DFT results

[HSE12s] Mo, (001) film, about 8 Å thick, with W for the outermost Mo: theoretical band gap Eg = 0.00 eV